Calculated properties

formula	symmetry	case	theory	remark	result
Cs4TeHI	No. 107	point defect Te_{I}^0, supercell size: 35 atoms	LDA	doubtful	total spin magnetic moment of the cell 0.000 μB; maximum local spin moment 0.000 μB
Cd2MgSSe2	No. 44	-	PBE0-1/3	-	calculated largest spacing between adjacent energy levels near the Fermi level 3.416 eV; calculated energy gap between occupied and unoccupied states 3.416 eV
hexagonal ZrO	-	point defect Pt_{Zr} (3-fold site), Pt doping level: 5.56%	HSE06	-	electronic density of states near the Fermi level (within about 0.4 eV) 0.076 states/eV per atom
NiTi2	No. 227	point defect Ge_{Ni}, site fraction 1/8	r2SCAN	-	electronic density of states near the Fermi level (within about 0.4 eV) 1.159 states/eV per atom
PtZrHfSe6	No. 156	-	HSE06	-	calculated largest spacing between adjacent energy levels near the Fermi level 0.507 eV; calculated energy gap between occupied and unoccupied states 0.507 eV
CuBa2O3	No. 71	point defect Bi_{Cu}, site fraction 1/5	BEEF-vdW	doubtful: it includes the strain energy of another functional's geometry	substitutional energy 0.14 eV
B4As3P	No. 215	-	LAK	-	CBM effective mass 0.31 m_e
HgCu2Br3I	No. 8	point defect Br_{I}^0, pure-element reservoirs, 35-atom supercell	LDA	doubtful: it includes the strain energy of another functional's geometry	defect formation energy -0.05 eV
CoTeMoO6	No. 18	2D sheet, 1-layer-thick film	HSE06	not the ground state	calculated VBM–CBM gap 3.39 eV
W3B2	No. 127	(101) face, film thickness 9.7 Å	HSE06	doubtful: it includes the strain energy of another functional's geometry	E_surf 3.64 J m⁻²
ZnKP	No. 194	(11-20) face, film thickness 10.1 Å	rVV10	-	CBM depth below vacuum 3.06 eV
hilgardite-1A (Ca2H2B5O10Cl)	-	point defect V_{H}^0 (site 1 of 2), supercell size: 40 atoms	TASK	-	calculated largest spacing between adjacent energy levels near the Fermi level 6.938 eV; calculated energy gap between occupied and unoccupied states 0.870 eV